Computed values

Within BLYP, a neutral F interstitial in K2SiH6 (Fm-3m) (36-atom cell, from the pure elements) is found to have an energy of formation of -3.5 eV.
Within r2SCAN+rVV10+SOC, Ga substituting for Hg in MgHgZn2Se4 (Cm) (1 in 4) (remark: doubtful: it includes the strain energy of another functional's geometry) is found to have an energy of substitution of 0.2 eV.
a (110)-oriented PtCuSb surface (F-43m) (d_slab = 12.9 Å) was studied in HSE06, where its electron work function equals 4.8 eV.
Within LDA, VMoTe4 (Cm) is found to have a mean density of states in a window of roughly ±0.2 eV centred on EF of 0.456 states/eV per atom.